We ran r²SCAN on orthorhombic In5LaRh6 (#65) and found that its mean La Bader volume is 18.1 Å^3, its mean Rh Bader volume is 18.7 Å^3 and its mean In Bader volume is 15.8 Å^3.

When monoclinic C32H32N2O4Zn (#5) is calculated with r²SCAN+rVV10, the Zn quadrupolar coupling constant C_Q (absolute value) is 16.8 MHz and the highest NQR transition frequency for Zn is 4.55 MHz.

We ran r²SCAN on trigonal Ga2Pd2ScSn (#164) and found that its atomic volume is 17 Å³/atom.

When monoclinic Hf3Ni4Sc (#6) is calculated with r²SCAN, the density of states at the Fermi level is 0.66 per eV per atom.

We ran r²SCAN on SrVTeO6 (P-31c) and found that its V quadrupolar coupling constant C_Q (absolute value) is 12.4 MHz, its highest NQR transition frequency for V is 2.65 MHz, its EFG tensor eigenvalue V_zz for Te is 2.07 ×10²¹ V/m², its (V_xx − V_yy)/V_zz at the Te site is 0.50, its EFG tensor eigenvalue V_zz for O is 8.61 ×10²¹ V/m² and its (V_xx − V_yy)/V_zz at the O site is 0.39.

When orthorhombic HfLiS4Sc (#74) is calculated with HSE06, the calculated direct band gap is 2.14 eV, the calculated band gap including spin-orbit coupling is 2.09 eV and the calculated direct gap E_g,dir with spin-orbit coupling included is 2.09 eV.

When C3H4N9O3Rb (P-1) is calculated with r²SCAN+rVV10, the d_NN(Rb–O) is 2.88 Å.

We ran r²SCAN on tetragonal CuOPY (#129) and found that its ε″ (interband, 3 eV) is 2.1 and its ε″ (interband, 5 eV) is 9.0.

When monoclinic Co5CuLi4O12 (#5) is calculated with r²SCAN+U, the electron occupation of the 3d subshell per copper atom is 8.9, the Cu 3d-band center vs. VBM (occupied states) is -4.63 eV, the electron occupation of the 3d subshell per cobalt atom is 7.1, the Co 3d-band center vs. VBM (occupied states) is -2.63 eV, the electron occupation of the 2p subshell per oxygen atom is 5.0 and the O 2p-band center vs. VBM (occupied states) is -3.15 eV.

When trigonal BaO6SiTe (#163) is calculated with r²SCAN, the EFG tensor eigenvalue V_zz for Te is 2.93 ×10²¹ V/m², the (V_xx − V_yy)/V_zz at the Te site is 0.00, the EFG tensor eigenvalue V_zz for O is 10.1 ×10²¹ V/m², the (V_xx − V_yy)/V_zz at the O site is 0.62, the O quadrupolar coupling constant C_Q (absolute value) is 6.27 MHz and the highest NQR transition frequency for O is 1.76 MHz.

When ScCrN2 (R-3m) is calculated with r²SCAN, the mean Sc Bader volume is 8.2 Å^3, the mean Cr Bader volume is 8.1 Å^3 and the mean N Bader volume is 11.8 Å^3.

When hexagonal CCo3GeSc (#191) is calculated with r²SCAN, the avg. Im ε_inter for λ from 800 to 2500 nm is 33.

We ran r²SCAN on trigonal AgMg6Pt2 (#164) and found that its orbital-resolved DOS at E_F for Pt 5d (eV⁻¹ per Pt atom) is 0.18 and its orbital-resolved DOS at E_F for Ag 4d (eV⁻¹ per Ag atom) is 0.037.

When hexagonal AgInMg6 (#187) is calculated with r²SCAN, the real part of the relative permittivity at 633 nm is -31 and the imaginary part of the dielectric function at 633 nm is 23.

We ran r²SCAN on monoclinic Au6SbZn (#12) and found that its d_NN(Au–Zn) is 2.65 Å and its d_NN(Au–Sb) is 2.93 Å.

When monoclinic C9H14O6 (#4) is calculated with r²SCAN+rVV10, the calculated direct band gap is 4.69 eV.